crystal  case  theory  remark  result
gas-phase oxidative addition Rh(C2H4)(acac) + Si2H6 → Rh(C2H4)(SiH3)2(acac)  acac: acetylacetonate  PBE0-D3(BJ)//ωB97X-D3(BJ)  the same calculation in ωB97M-V missed its lab check on activation energies  activation enthalpy at 298 K (from separated reactants, singlet path) -108.8 kJ/mol
gas-phase reaction BH2(OEt) → BH + EtOH  -  r2SCAN-D4//PBE0-D3(BJ)  not checked against measurements; the saddle lies below the separated products  activation enthalpy at 298 K (one step) 450.7 kJ/mol
gas-phase reaction SnH3(tBu) → SnH4 + Me2C=CH2  -  PBE0-D3(BJ)  not checked against measurements  activation enthalpy at 298 K (one step) 328.6 kJ/mol; activation entropy at 298 K and 1 bar (one step) 3 J/(mol K)
gas-phase reaction Ti(C5Me5)(OtBu)3 → Ti(C5Me5)(OH)(OtBu)2 + Me2C=CH2  -  PBE0-D3(BJ)  not checked against measurements  activation enthalpy at 298 K (one step) 225.0 kJ/mol; activation entropy at 298 K and 1 bar (one step) 3 J/(mol K)
bimolecular gas-phase abstraction step SiH3 + ScBr3 → SiH3Br + ScBr2  -  ωB97M-V//ωB97X-D3(BJ)  this method missed its lab check on activation energies; the saddle lies below the separated products  activation enthalpy at 298 K (from separated reactants, doublet path) -36.7 kJ/mol
the gas-phase reaction SeF2 + H2O → SeF(OH) + HF  -  PBE0-D3(BJ)  not checked against measurements; the barrier from the reactants' complex may be much higher  activation enthalpy at 298 K (one step, from separated reactants) 95.9 kJ/mol; activation entropy at 298 K and 1 bar (one step, from separated reactants) -147 J/(mol K)
formation of MoO(OH)F2I from MoO2F2 and HI via gas-phase addition  -  CCSD(T)//ωB97X-D3(BJ)  not checked against measurements; its basis overbinds saddles with such heavy atoms, so the barrier is probably too low  activation enthalpy at 298 K (from separated reactants, singlet path) 59.1 kJ/mol
gas-phase reaction Hf(CH3)2Cp2 + SiH(OSiH3)3 → HfH(CH3)2Cp + Si(OSiH3)3(cyclo[CHCHCHCHCH])  second reactant: a molecular model of a hydride; surface modeled: silica  r2SCAN-D4//ωB97X-D3(BJ)  not checked against measurements; the saddle lies below the separated products; another of the model's groups binds in the highest saddle, which may lie too low  activation enthalpy at 298 K (from separated reactants, singlet path) 156.0 kJ/mol